| Formula | Space group | System | Method | Result | experimental value |
|---|---|---|---|---|---|
| SrCu2O3 | Cmmm | point defect Hf_Sr, 1 in 6 | r2SCAN meta-GGA | lattice constant a 3.956 Å; lattice constant b 11.37 Å; lattice constant c 3.404 Å; mean distance from the doped site to its 8 nearest neighbours 2.274 Å; change in volume per atom -3.279 % | - |
| 1T-TaS2 | - | - | r2SCAN+D3(BJ) | lattice constant a 3.362 Å; lattice constant c 5.929 Å | a = 3.35, c = 5.86 Å (α, CdI2 type) |
| HfPtZn | Cmcm | - | r2SCAN meta-GGA | lattice constant a 4.332 Å; lattice constant b 8.977 Å; lattice constant c 5.237 Å; density 14.32 g/cm³; mean distance to the nearest neighbour 2.691 Å; shortest distance between two atoms 2.618 Å | - |
| NiCuIn3 | P3m1 | - | r2SCAN meta-GGA | lattice constant a 4.463 Å; lattice constant c 5.291 Å | - |
| Mg5Rh6Bi | Cmmm | - | r2SCAN meta-GGA | lattice constant a 4.433 Å; lattice constant b 13.26 Å; lattice constant c 6.254 Å; density 8.562 g/cm³; mean distance to the nearest neighbour 2.679 Å; shortest distance between two atoms 2.657 Å | - |
| Ir3Rh5Co8 | P3m1 | - | r2SCAN meta-GGA | lattice constant a 2.639 Å; lattice constant c 33.51 Å | - |
| CoNi3B2 | Fmm2 | - | DFT (PBEsol) | lattice constant a 4.185 Å; lattice constant b 6.954 Å; lattice constant c 6.964 Å; density 8.411 g/cm³; mean distance to the nearest neighbour 2.101 Å; mean distance from Co to its 15 nearest neighbours 2.437 Å | - |
| Ga5AlP5Sb | Pmm2 | - | r2SCAN meta-GGA | lattice constant a 3.938 Å; lattice constant b 3.939 Å; lattice constant c 16.72 Å | - |
| Zr3Cu4Si4 | C2/m | point defect W_Zr (12-fold site), 1 in 9 | r2SCAN meta-GGA | lattice constant a 7.494 Å; lattice constant b 12.98 Å; lattice constant c 3.867 Å; mean distance from the doped site to its 12 nearest neighbours 2.803 Å; change in volume per atom -1.404 % | - |
| MgCd3S4 | P3m1 | point defect Au_Cd (site 1 of 3), 1 in 12 | r2SCAN meta-GGA | lattice constant a 4.106 Å; lattice constant c 13.46 Å; mean distance from the doped site to its 4 nearest neighbours 2.484 Å; change in volume per atom -0.755 % | - |
| CoTeI | - | freestanding sheet | DFT (PBEsol) | lattice constant a 3.711 Å; lattice constant b 6.583 Å; height between the outermost atoms 2.924 Å | - |
| Ti3Pt2Zn | Pmma | - | r2SCAN meta-GGA | lattice constant a 13.64 Å; lattice constant b 2.817 Å; lattice constant c 4.794 Å | - |
| ZrNiCuAl | P-6m2 | point defect Na_Zr (8-fold site), 1 in 8 | r2SCAN meta-GGA | lattice constant a 4.136 Å; lattice constant c 8.070 Å; mean distance from the doped site to its 8 nearest neighbours 2.753 Å; change in volume per atom 0.494 % | - |
| CaZnOS | P63mc | - | HSE06 hybrid DFT | lattice constant a 3.755 Å; lattice constant c 11.43 Å; density 3.652 g/cm³; mean distance to the nearest neighbour 2.113 Å; shortest distance between two atoms 1.902 Å | a = 3.755 Å (hexagonal), density 3.66 g/cm³ (hexagonal, calculated from lattice parameters) |
| YTeBr | Pmmn | Lu substituting for Y, 1 in 8 | r2SCAN+D3(BJ) | lattice constant a 4.203 Å; lattice constant b 6.066 Å; lattice constant c 8.126 Å; mean distance from the doped site to its 6 nearest neighbours 2.930 Å; change in volume per atom -0.634 % | - |
| CdHg3S3Se | R3m | point defect Al_Hg (next to 1 S and 3 Se), 1 in 12 | r2SCAN meta-GGA | lattice constant a 4.229 Å; lattice constant c 41.29 Å; mean distance from the doped site to its 4 nearest neighbours 2.394 Å; change in volume per atom -0.707 % | - |
| Heusler TaCo2Al | - | point defect Y_Ta, 1 in 8 | DFT (PBEsol) | lattice constant a 5.920 Å; mean distance from the doped site to its 8 nearest neighbours 2.679 Å; change in volume per atom 1.604 % | - |
| VPd2Au2 | I4/mmm | - | r2SCAN meta-GGA | lattice constant a 2.791 Å; lattice constant c 19.99 Å | - |
| Ga3Al2B10P15 | P1 | close pair | HSE06 hybrid DFT | lattice constant a 5.942 Å; lattice constant b 8.385 Å; lattice constant c 9.054 Å; shortest distance between the two Al atoms 3.345 Å | - |
| Y3Cu2Ga7 | C2/m | point defect Si_Ga (7-fold site), 1 in 21 | r2SCAN meta-GGA | lattice constant a 9.371 Å; lattice constant b 5.409 Å; lattice constant c 8.913 Å; mean distance from the doped site to its 7 nearest neighbours 2.641 Å; change in volume per atom -0.456 % | - |
| LaSc2BiO6 | Pmm2 | Sb substituting for Bi, 1 in 4 | r2SCAN meta-GGA | lattice constant a 3.813 Å; lattice constant b 7.807 Å; lattice constant c 5.028 Å; mean distance from the doped site to its 4 nearest neighbours 2.088 Å; change in volume per atom 0.123 % | - |
| Co2NiCuAl4 | Amm2 | - | r2SCAN meta-GGA | lattice constant a 4.081 Å; lattice constant b 5.623 Å; lattice constant c 8.210 Å | - |
| CaMg2Y3 | P4/mmm | Mn substituting for Mg, 1 in 8 | DFT (PBEsol) | lattice constant a 3.730 Å; lattice constant c 12.49 Å; mean distance from the doped site to its 8 nearest neighbours 3.076 Å; change in volume per atom -1.526 % | - |
| Ni5SnGe | P4/mmm | point defect Sb_Ge, 1 in 4 | r2SCAN meta-GGA | lattice constant a 3.748 Å; lattice constant c 6.513 Å; mean distance from the doped site to its 8 nearest neighbours 2.445 Å; change in volume per atom 2.347 % | - |